{"compound": "CaPd₂Ge (calcium palladium germanide)", "space_group": "Pnma, orthorhombic", "method": "r2SCAN", "calculated electronic band gap [eV]": 0.0}
{"compound": "intermetallic K₄Pb₉", "space_group": "P2₁/m, monoclinic", "method": "HSE06", "calculated electronic band gap [eV]": 0.5}